a-(In2O3)0.446(Ga2O3)0.207(SnO2)0.347 by r2SCAN with HSE06's shift (remark: a learned potential made the glass) => refractive index at 633 nm 2.072
amorphous 58.2ZnO·21.2Ga2O3·20.6SnO2 by r2SCAN with HSE06's shift (remark: a learned potential made the glass) => refractive index at 633 nm 1.991
a-Sn15Ge21Te53Se11 by r2SCAN with HSE06's shift (remark: a learned potential made the glass; this method failed a lab check: Tauc gap, between like materials) => computed Tauc gap 0.404 eV
a-Si0.84Ba0.06B0.05Y0.05O1.328N0.375 by r2SCAN+rVV10 (remark: a learned potential made the glass) => density 2.718 g/cm³, Young's modulus 80.6 GPa, mean coordination of the cations 4.18, mean bond length 1.804 Å, formation energy -2.52 eV/atom
amorphous 56ZrO2·44BaO by r2SCAN with HSE06's shift (remark: a learned potential made the glass) => computed Tauc gap 5.10 eV, refractive index at 633 nm 1.979
a-(HfO2)0.91(SiO2)0.09 by r2SCAN+rVV10 (remark: a learned potential made the glass) => density 8.772 g/cm³, Young's modulus 152 GPa, mean coordination of the cations 6.12, mean bond length 2.075 Å, formation energy -3.66 eV/atom
a-Si0.51Al0.38Sr0.11O0.832N0.578 by r2SCAN+rVV10 (remark: a learned potential made the glass) => density 3.127 g/cm³, Young's modulus 144 GPa, mean coordination of the cations 4.40, mean bond length 1.907 Å, formation energy -2.29 eV/atom
amorphous Zr67Ge5Te28 oxide by r²SCAN (remark: a learned potential made the glass) => static dielectric constant 19.1